Simulation summary

With transition-state theory on optB88-vdW//r2SCAN+rVV10, we obtain for the reaction C5H9O2* → C5H9O* + O* at a full inhibitor layer of pivalic acid (bound by tBuCOOH → C5H9O2* + ½ H2; 3.4 per nm²) on bare Cu(111) (1.48 nm² cell) (remark: r2SCAN+rVV10 missed its lab check on layers' densities and losses; with estimated vibrations) an Arrhenius E$_a$,fwd at 250 °C of 1.81 eV, a log10 k$_{fwd}$ (k$_{fwd}$ in s⁻¹) at 250 °C of -4.3 and a base-10 logarithm of the per-site forward rate in s⁻¹ at 250 °C, assuming no reverse reaction of -4.3.

Calculations on the reaction MoO2Cl2 → MoO2Cl* + Cl* at a full inhibitor layer of (dimethylamino)dimethyl(octyl)silane (bound by SiMe2(nOct)(NMe2) → SiC12H28N* + ½ H2; 2.6 per nm²) on bare Mo(110) (1.54 nm² cell, gas at 10 Pa) with transition-state theory on optB88-vdW//r2SCAN+rVV10 (remark: not checked against measurements; from a constrained structure, not a true saddle; other bonds change too; the adsorbed precursor is ionized, so this holds only at about one per cell; the inhibitors move aside, over an unknown barrier; the top may be a constrained point on the way into the layer; with estimated vibrations) yield a log10(net TOF / s⁻¹) at 250 °C, without competing reactions of -8.0, a log10(net TOF / s⁻¹) at 400 °C, without competing reactions of -5.9 and a log10(net TOF / s⁻¹) at 550 °C, without competing reactions of -4.8.

With transition-state theory on r2SCAN+rVV10, we obtain for tetrakis(dimethylamido)hafnium adsorbed on a full inhibitor layer of butanethiol (bound by BuSH → C4H9S* + ½ H2; 6.1 per nm²), less one molecule per cell, on bare W(110) (1.48 nm² cell) (remark: not checked against measurements; the reference layer relaxed to a lower form; with estimated vibrations) a 150 °C rate constant for desorption as the intact molecule, as log10(k/s⁻¹) of 12.6.

With transition-state theory on r2SCAN+rVV10, we obtain for the reaction O-H* + InCp → O-In* + CpH (InCp = (cyclopentadienyl)indium) on a-HfO$_2$ with an OH site density of 6.7 sites/nm² (in-plane cell area 1.19 nm², pressure of the gas 10 Pa) (remark: this method missed its lab check on sticking probabilities; one patch of a glass that a learned potential made) an Arrhenius E$_a$ of the reaction from the adsorbed state at 250 °C of 0.62 eV, a log10(ν / s⁻¹) of the reaction out of the adsorbed state at 250 °C of 11.9, a log10(k/s⁻¹) from the adsorbed state at 250 °C of 6.0, a log10(k$_{rev}$/s⁻¹) at 250 °C of 8.1 and a log10 γ (γ = reaction probability per collision) at 250 °C of -2.7.

With HSE06-D3(BJ)//r2SCAN+rVV10, we obtain for the reaction C8H11O2Si* + H2O → C8H12O3Si + H* at a full inhibitor layer of trimethoxy(phenyl)silane (bound by SiPh(OMe)3 + H* → SiC8H11O2* + CH4O; 2.1 per nm²) on a-SiO$_2$ with an OH site density of 4.1 sites/nm² (1.45 nm² of surface per supercell) (remark: r2SCAN+rVV10 missed its lab check on layers' densities and losses; one patch of a glass that a learned potential made; the slab has a lower form) a reaction energy from the separated reactants to the adsorbed products of -0.06 eV, a ΔE$_r$ for non-interacting reactants going to non-interacting products of 0.94 eV and a product desorption energy of 1.00 eV.

Calculations on the reaction Ru(EtCp)2 → C14H17Ru* + H* (by C-H scission, and then H2O leaves to the gas; Ru(EtCp)2 = bis(ethylcyclopentadienyl)ruthenium) at a full inhibitor layer of 3-hexyne (bound by hexyne + H* → C6H11*; 2.8 per nm²), less one molecule per cell, on wurtzite CoO(0001) with 5.7 bridging OH per nm² (a model of cobalt's native oxide) (1.40 nm² cell) with rev-vdW-DF2//r2SCAN+rVV10 (remark: not checked against measurements; this method nearly closes the oxide's gap) yield a transition-state energy relative to the separated reactants of 0.66 eV, an activation barrier relative to the adsorbed state of 1.47 eV, an increase in TS energy caused by the inhibitor, relative to the uninhibited surface, each at its best site of 0.45 eV, a reaction energy from the separated reactants to the adsorbed products of 0.29 eV and a ΔE$_r$ for non-interacting reactants going to non-interacting products of 1.21 eV.

Calculations on the reaction Ru(tmm)(CO)3 → Ru(tmm)(CO)2* + CO* (Ru(tmm)(CO)3 = tricarbonyl(trimethylenemethane)ruthenium) at a full inhibitor layer of (dimethylamino)dimethyl(octyl)silane (bound by SiMe2(nOct)(NMe2) → SiC12H28N* + ½ H2; 1.1 per nm²) on pristine TiN(100) (1.78 nm² of surface per supercell) with r2SCAN+rVV10 (remark: not checked against measurements; from a constrained structure, not a true saddle; other bonds change too; the top may be a constrained point on the way into the layer) yield a transition-state energy relative to the separated reactants of 0.37 eV, an activation barrier relative to the adsorbed state of 0.95 eV and an increase in TS energy caused by the inhibitor, relative to the uninhibited surface, each at its best site of 1.14 eV.

Calculations on tricarbonyl(trimethylenemethane)ruthenium adsorbed on a full inhibitor layer of (dimethylamino)trimethylsilane (bound by SiMe3(NMe2) + H* → SiC3H9* + C2H7N; 3.4 per nm²) on Si(100)-(2×1), with one OH and one H on each dimer, and every OH on the same side of the row (1.18 nm² cell) with transition-state theory on optB88-vdW//r2SCAN+rVV10 (remark: not checked against measurements; with estimated vibrations) yield a 150 °C rate constant for desorption as the intact molecule, as log10(k/s⁻¹) of 12.4.

Calculations on the reaction CoCp2 → C10H9Co* + H* (by C-H scission; CoCp2 = bis(cyclopentadienyl)cobalt) at a full inhibitor layer of acetylacetone (enol) (bound by Hacac → C5H7O2* + ½ H2; 2.5 per nm²) on bare Ru(0001) slab (1.57 nm² of surface per supercell) with rev-vdW-DF2//r2SCAN+rVV10 (remark: not checked against measurements; an unconfirmed saddle; the inhibitors move aside, over an unknown barrier) yield a transition-state energy relative to the separated reactants of 0.01 eV, an activation barrier relative to the adsorbed state of 0.91 eV and an increase in TS energy caused by the inhibitor, relative to the uninhibited surface, each at its best site of 1.44 eV.

Calculations on HfCl4 adsorbed on a full inhibitor layer of aniline (bound by aniline → C6H6N* + H*; 2.7 per nm²), less one molecule per cell, on unpassivated a-Al$_2$O$_3$ slab without adsorbates (1.11 nm² of surface per supercell) with HSE06-D3(BJ)//r2SCAN+rVV10 (remark: not checked against measurements; one patch of a glass that a learned potential made) yield an adsorption energy of the intact molecule, negative when bound of -2.10 eV.

With transition-state theory on r2SCAN+rVV10, we obtain for H2 adsorbed on a full inhibitor layer of butanethiol (bound by BuSH → C4H9S* + H*; 5.1 per nm²) on clean TiSi$_2$(001) with the C54 structure (1.57 nm² of surface per supercell) (remark: this method missed its lab check on layers' densities and losses; the slab has a lower form) a log10 A (s⁻¹), molecular desorption, 250 °C of 11.7, a 150 °C rate constant for desorption as the intact molecule, as log10(k/s⁻¹) of 12.4, a 250 °C rate constant for desorption as the intact molecule, as log10(k/s⁻¹) of 12.3, a 350 °C rate constant for desorption as the intact molecule, as log10(k/s⁻¹) of 12.2 and a 450 °C rate constant for desorption as the intact molecule, as log10(k/s⁻¹) of 12.1.

With transition-state theory on rev-vdW-DF2//r2SCAN+rVV10, we obtain for the reaction Ru(acac)2(CO)2 → Ru(acac)2(CO)* + CO (Ru(acac)2(CO)2 = bis(acetylacetonato)dicarbonylruthenium) on amorphous Si$_3$N$_4$ with 4.3×10¹⁴ cm⁻² NH$_2$ and 4.3×10¹⁴ cm⁻² NH (in-plane cell area 2.33 nm², pressure of the gas 10 Pa) (remark: this method missed its lab check on sticking probabilities; its edge-sharing tetrahedra may be unusually reactive; one patch of a glass that a learned potential made; the saddle may be that of another motion; the slab has a lower form; with estimated vibrations) a log10(net TOF / s⁻¹) at 150 °C, without competing reactions of -19.2, a log10(net TOF / s⁻¹) at 250 °C, without competing reactions of -16.5, a log10(net TOF / s⁻¹) at 350 °C, without competing reactions of -14.6 and a log10(net TOF / s⁻¹) at 450 °C, without competing reactions of -13.2.

With r2SCAN+rVV10, we obtain for the reaction O-H* + Ru(EtCp)2 → O-Ru(EtCp)* + EtCpH (Ru(EtCp)2 = bis(ethylcyclopentadienyl)ruthenium) at a full inhibitor layer of butylphosphonic acid (bound by BuPO3H2 + OH* → PC4H10O3* + H2O; 3.8 per nm²), less one molecule per cell, on OH-terminated disordered RuO$_2$ layer on Ru(0001) at 3.8 OH/nm², modelling native ruthenium oxide (1.57 nm² of surface per supercell) (remark: not checked against measurements; from a constrained structure, not a true saddle; its electronic state is in doubt; one patch of a glass that a learned potential made; the reference layer relaxed to a lower form) a transition-state energy relative to the separated reactants of 4.64 eV and an increase in TS energy caused by the inhibitor, relative to the uninhibited surface, each at its best site of 4.36 eV.

Calculations on the reaction O-H* + MoO2Cl2 → O-MoO2Cl* + HCl at a full inhibitor layer of acetic acid (bound by AcOH + OH* → C2H3O2* + H2O; 4.1 per nm²), less one molecule per cell, on amorphous MoO3 with 4.1 OH per nm² (a model of molybdenum's native oxide) (1.46 nm² cell) with HSE06-D3(BJ)//r2SCAN+rVV10 (remark: not checked against measurements; a structure isn't fully relaxed; one patch of a glass that a learned potential made; the reference layer relaxed to a lower form) yield a ΔE$_r$ for non-interacting reactants going to non-interacting products of -0.27 eV.

Calculations on H2 adsorbed on a-WO$_3$ (4.1 OH nm⁻²), modelling the native oxide of tungsten, bearing the surface product of O-H* + MoOCl$_4$ → O-MoOCl$_3$* + HCl (1.46 nm² of surface per supercell) with transition-state theory on r2SCAN+rVV10 (remark: not checked against measurements; one patch of a glass that a learned potential made; the precursor's own reaction is doubtful; the reference surface relaxed to a lower form) yield an Arrhenius desorption activation energy of the intact molecule at 250 °C of 0.02 eV, a log10 A (s⁻¹), molecular desorption, 250 °C of 12.9, a 150 °C rate constant for desorption as the intact molecule, as log10(k/s⁻¹) of 12.7, a 250 °C rate constant for desorption as the intact molecule, as log10(k/s⁻¹) of 12.8, a 350 °C rate constant for desorption as the intact molecule, as log10(k/s⁻¹) of 12.8 and a 450 °C rate constant for desorption as the intact molecule, as log10(k/s⁻¹) of 12.8.